DFT results

indium aluminum phosphide (InAl₃P₄) in Amm2, no. 38, using the InAl₃As₄ cell parameters | HSE06 | calculated band gap: 2.3 eV
silver mercury gallium sulfide (AgHg₂GaS₄) in I-42m, no. 121, (001)-plane biaxial strain: +1% | r²SCAN+SOC | calculated band gap: 0.5 eV
PdAuAgIn in I-4m2, -1.2% biaxial strain in the (100) plane | HISS | calculated band gap: 0.0 eV
CdZn₂S₂Te in P3m1, no. 156 | PBEsol+U | calculated band gap: 0.2 eV